CH3OH* dissociation to CH3O* and H* on the Ir(211) surface with 1.6 preadsorbed EtCp ligands per nm², 1.82 nm² cell | r2SCAN+rVV10//rev-vdW-DF2 (remark: the same calculation in rev-vdW-DF2 missed its lab check on clean surfaces' barriers; the clean surface's cell may differ in width) | energy of the transition state less that on the clean surface, both relative to the gas: -0.01 eV
reaction Mo((CH3)3CN)2(N(CH3)2)2(g) + 2 SiH3Cl(g) → MoSi2(s) + 2 (CH3)3CNH2(g) + 2 CH3NCH2(g) + H2(g) + 2 HCl(g) | ωB97M-V with measured sublimation enthalpies and rev-vdW-DF2's formation energy of the solid (remark: this method missed its lab check) | reaction enthalpy at 298 K: -0.98 eV
Zn0.67Mg0.33O, layered hexagonal, buckling suppressed by constraint, In dopant on 4.17% and compensating V_cation on 2.08% of cation sites, stress-free, one quasi-random Zn29Mg16In2O48 cell | r2SCAN+rVV10 (remark: not checked against measurements) | lattice constant a: 3.457 Å | lattice constant c: 4.339 Å
clean RuO2(110), ordered monolayer of the amine C4H11N (R-NH2 → RNH2*, R = butyl), 3.4 molecules per nm², 2 per cell | rev-vdW-DF2 (remark: not checked against measurements; r2SCAN+rVV10's magnetism here may be an artefact) | work function of the uncoated surface: 5.68 eV
Si, fluorine interstitial defect neighboring a substitutional carbon impurity (F_i–C_Si), net spin 1 μB at charge 0 and 0 μB at charge -1, in a metastable form at charge -1 | HISS (remark: one charge is never the lowest (negative U); one charge would lose its carrier to a band; such barriers missed their lab check, and real ones can be far lower) | classical capture barrier from the configuration-coordinate curves (electron capture at charge 0): 0.15 eV
initially bare Cu(111), then modified (added Cl: 9.1 per nm²), recoil ejection of Cl from the surface, kick along the outward normal to the Cl atom, which has 3 Cl-Cu bonds to the surface and is outermost, 0.66 nm² cell at 0 K | r2SCAN | mean length of its Cl-Cu bonds to the surface (before the kick): 2.38 Å | Bader charge of the kicked Cl (before the kick): -0.48 e | mean Bader charge of the Cu bonded to it (before the kick): 0.28 e
diffusive transport of Re in a bulk bcc W matrix | RPBE (remark: the same calculation in r2SCAN missed its lab check) | migration barrier of the pair of substitutional Re and a vacancy on W sites: 1.70 eV
gaseous Ga(NH2)(NHtBu)2⁻, doublet, anion of: amidobis(tert-butylamido)gallium | ωB97X-D3(BJ) (remark: the ion is at best metastable) | zero-point energy: 8.179 eV
AuAl2 in Fm-3m, S at a vacancy trap on the Au sublattice | RPBE on rescaled r2SCAN geometries (remark: not checked against measurements; the lowest interstitial has a host atom off its site, which may take a high barrier to reach; in the undisturbed crystal it would dissolve less, bind to vacancies more strongly and perhaps move faster) | log10 of the vacancies per host atom needed to trap half of the S (100 °C): -38.2 | log10 of the vacancies per host atom needed to trap half of the S (400 °C): -21.5 | log10 of the vacancies per host atom needed to trap half of the S (800 °C): -13.7
clean m-HfO2(001), O atom (bonded to C, and to Hf of the surface) of intact adsorbed CO, coverage 0.95 per nm² | PBEsol ΔSCF on r2SCAN+rVV10 geometries (remark: not checked against measurements; the surface is metastable, as it has a lower form; a bond of the surface opens) | core-level O 1s binding-energy shift (relative to O bonded to C in gaseous CO): -4.69 eV
InGaZnO4 in P2/m, missing gallium atom neighboring silicon at the gallium position (v_Ga–Si_Ga), with its cations ordered, net spin 1 μB at charge +1 and 0 μB at charge 0 | HSE06 + one-dimensional multiphonon theory (remark: one charge is never the lowest (negative U); the carrier changes its orbital on the way; from an extrapolated curve; such values missed their lab check badly, and real capture can be far faster) | direct multiphonon capture cross-section at 300 K (hole capture at charge 0): 3.6e-15 cm² | direct multiphonon capture cross-section at 150 K (hole capture at charge 0): 5.5e-15 cm² | direct multiphonon capture cross-section at 450 K (hole capture at charge 0): 2.7e-15 cm² | direct multiphonon capture coefficient at 300 K (hole capture at charge 0): 2.9e-08 cm³/s | activation energy of the capture cross-section near 300 K (hole capture at charge 0): -0.02 eV
gaseous In(NH2)(NHtBu)2, name: amidobis(tert-butylamido)indium | ωB97M-V//ωB97X-D3(BJ) | N 2p share of the orbital emptied by vertical ionization: 83 % | C 2p share of the orbital emptied by vertical ionization: 9 % | root-mean-square radius of the orbital emptied by vertical ionization: 1.8 Å